With HSE03, we obtain for the (10-11) surface of AlB2-type HfB2 in P6/mmm (10.6 Å film) (remark: doubtful: it includes the strain energy of another functional's geometry) a surface energy of 3.16 J/m².
With r2SCAN+rVV10+SOC, we obtain for the (11-20) surface of Zn5SSe3Te in R3m (8.0 Å film) (remark: doubtful: it includes the strain energy of another functional's geometry) a surface energy of 0.47 J/m².
With r2SCAN+SOC, we obtain for a (0 0 1)-oriented Au2Pd3Sn2 surface in C2/m (t_film = 13.1 Å) a surface energy of 0.87 J/m².
Calculations on the (100) surface of CuZn3Ga in Cmcm (8.6 Å film) with LDA yield a surface energy of 1.01 J/m².
Calculations on a (1 0 0)-oriented V7Ge surface in I4/mmm (t_film = 6.3 Å) with vdW-DF2 (remark: doubtful: it includes the strain energy of another functional's geometry) yield a surface energy of 1.90 J/m².
With HSE06, we obtain for a (1 0 0)-oriented K2TlBr3 surface in Immm (t_film = 9.3 Å) a surface energy of 0.18 J/m².
With PET-OMat-S (machine-learned potential), we obtain for the (110) surface of Co4Pt5Cu in P4/mmm (7.6 Å film) a surface energy of 2.09 J/m².
Calculations on a (0 0 1)-oriented Ti4Mo3 surface in C2/m (t_film = 10.4 Å) with PBEsol yield a surface energy of 2.66 J/m².
Calculations on a (11-20) slab of zinc(II) oxide (ZnO) in R3m (t_film = 9.7 Å) with GAM (remark: doubtful: it includes the strain energy of another functional's geometry) yield a surface energy of 1.01 J/m².
Calculations on the (110) surface of Y4HfRh5 in P4/mmm (9.4 Å film) with HSE06 (remark: doubtful: it includes the strain energy of another functional's geometry) yield a surface energy of 1.38 J/m².
Calculations on a (1 1 0)-oriented V3Ru surface in Fm-3m (t_film = 4.2 Å) with r²SCAN yield a surface energy of 2.89 J/m².
With HSE06, we obtain for the (010) surface of PtAuAg2 in C2/m (5.6 Å film) (remark: doubtful: it includes the strain energy of another functional's geometry) a surface energy of 1.16 J/m².
With PET-OMat-S (machine-learned potential), we obtain for a (1 0 0)-oriented W5Ag3 surface in Immm (t_film = 8.3 Å) a surface energy of 2.36 J/m².
Calculations on a (1 1 0)-oriented SrPb2F6 surface in Immm (t_film = 10.1 Å) with PBEsol yield a surface energy of 0.28 J/m².
Calculations on a (1 0 0)-oriented ReGa3 surface in P4_2/mnm (t_film = 6.5 Å) with BEEF-vdW (remark: doubtful: it includes the strain energy of another functional's geometry) yield a surface energy of 1.51 J/m².
Calculations on the (100) surface of BaMg2Si2 in I4/mmm (9.2 Å film) with r2SCAN+SOC yield a surface energy of 0.94 J/m².